Computed values

Nb3Mo3Al2C4 [P3m1], neutral niobium vacancy (site 1 of 3), 48-atom cell, chemical potentials of the pure elements
functional: HSE06 hybrid DFT
remark: doubtful: it includes the strain energy of another functional's geometry
E_f: 3.57 eV